Y₃Cu₂In₉ [Immm, No. 71]
functional: r2SCAN
electrons per atom (filled shells, In 5p): 2.2
band centre from the Fermi level (filled shells, In 5p): -3.33 eV

HfTi2Ni2Pd2As4 [Pm]
functional: r2SCAN
electrons per atom (filled shells, Pd 4d): 9.1
band centre from the Fermi level (filled shells, Pd 4d): -4.17 eV
electrons per atom (filled shells, As 4s): 1.6
band centre from the Fermi level (filled shells, As 4s): -12.21 eV
electrons per atom (filled shells, As 4p): 3.8
band centre from the Fermi level (filled shells, As 4p): -4.38 eV

RbAgMg₂F₆ [P4/mmm, No. 123]
functional: r2SCAN
electrons per atom (filled shells, Rb 4p): 6.0
band centre from the valence band top (filled shells, Rb 4p): -7.99 eV
electrons per atom (filled shells, Ag 4d): 10
band centre from the valence band top (filled shells, Ag 4d): -0.30 eV
electrons per atom (filled shells, F 2p): 5.8
band centre from the valence band top (filled shells, F 2p): -2.87 eV

KNa5P2 [Immm]
functional: r2SCAN+rVV10
electrons per atom (filled shells, K 3p): 6.0
band centre from the valence band top (filled shells, K 3p): -14.73 eV
electrons per atom (filled shells, P 3p): 4.7
band centre from the valence band top (filled shells, P 3p): -0.77 eV

AcOsH₅ [Cmcm, No. 63]
functional: r2SCAN
electrons per atom (filled shells, Ac 6d): 1.8
band centre from the valence band top (filled shells, Ac 6d): -3.41 eV
electrons per atom (filled shells, Ac 5f): 0.5
band centre from the valence band top (filled shells, Ac 5f): -2.77 eV
electrons per atom (filled shells, Os 5d): 7.1
band centre from the valence band top (filled shells, Os 5d): -1.75 eV

SrLa4Y3Se8 [R-3m]
functional: r2SCAN+rVV10
electrons per atom (filled shells, La 5d): 2.2
electrons per atom (filled shells, La 4f): 0.2
band centre from the Fermi level (filled shells, La 4f): -2.32 eV
electrons per atom (filled shells, Y 4d): 2.1
electrons per atom (filled shells, Se 4p): 4.6
band centre from the Fermi level (filled shells, Se 4p): -4.70 eV

W3MoSe4S4 [P3m1]
functional: r2SCAN+rVV10
electrons per atom (filled shells, W 5d): 4.9
band centre from the valence band top (filled shells, W 5d): -3.71 eV
electrons per atom (filled shells, Mo 4d): 5.3
band centre from the valence band top (filled shells, Mo 4d): -2.97 eV
electrons per atom (filled shells, Se 4p): 4.2
band centre from the valence band top (filled shells, Se 4p): -3.55 eV

Li3Cd2IrO6 [C2/m]
functional: r2SCAN
electrons per atom (filled shells, Cd 4d): 9.9
band centre from the Fermi level (filled shells, Cd 4d): -7.76 eV
electrons per atom (filled shells, Ir 5d): 6.4
band centre from the Fermi level (filled shells, Ir 5d): -4.41 eV
electrons per atom (filled shells, O 2p): 5.1
band centre from the Fermi level (filled shells, O 2p): -3.59 eV

BaAlNbO₅ [C2/c, No. 15]
functional: r2SCAN
electrons per atom (filled shells, O 2p): 5.1
band centre from the valence band top (filled shells, O 2p): -1.98 eV

Sc₄Ga₃Sn [Imm2, No. 44]
functional: r2SCAN
electrons per atom (filled shells, Sc 3d): 1.8
band centre from the Fermi level (filled shells, Sc 3d): -1.47 eV
electrons per atom (filled shells, Ga 4s): 1.2
band centre from the Fermi level (filled shells, Ga 4s): -6.37 eV
electrons per atom (filled shells, Ga 4p): 2.6
band centre from the Fermi level (filled shells, Ga 4p): -2.22 eV

La₂IrZnC [P4/mmm, No. 123]
functional: r2SCAN
electrons per atom (filled shells, Zn 3d): 10
band centre from the Fermi level (filled shells, Zn 3d): -7.40 eV
electrons per atom (filled shells, C 2p): 3.2
band centre from the Fermi level (filled shells, C 2p): -3.80 eV

HfTi₄Nb₂ [R3̄m, No. 166]
functional: r2SCAN
electrons per atom (filled shells, Hf 5d): 3.2
band centre from the Fermi level (filled shells, Hf 5d): -1.35 eV
electrons per atom (filled shells, Ti 3d): 2.8
band centre from the Fermi level (filled shells, Ti 3d): -1.12 eV
electrons per atom (filled shells, Nb 4d): 4.5
band centre from the Fermi level (filled shells, Nb 4d): -1.52 eV